amorphous In-Ga-Zn oxide (In:Ga:Zn = 4:2:3), metal atom (of those within 4 Å) whose 1s level changes most at interstitial H (charge +1) by LAK ΔSCF on r2SCAN geometries (remark: not checked against measurements; a learned potential made the glass; some sites aren't minima in HSE06; some sites include a lasting rearrangement of the glass) → 1σ spread of the In 3d core-level binding-energy shift over 10 sites where that atom is In 0.30 eV